crystal & symmetry & case & theory & remark & D(E) averaged from about 0.2 eV below to about 0.2 eV above EF [states/eV per atom] \\
\hline
A15 V3Si & Pm-3n & +1% biaxial strain in the (001) plane & GGA-PBEsol & doubtful: the average over energy may be far from the value at the Fermi level itself, and can even change the other way & 1.438 \\